Computed values

Task: estimate the r2SCAN+rVV10 result for a P_{Zn} center in ZnTe in F-43m (remark: this charge state isn't settled).
Answer: nearest-neighbour P–Te distance, charge state -1 2.62 angstrom and P dopant offset from the lattice site at q = -1 1.48 angstrom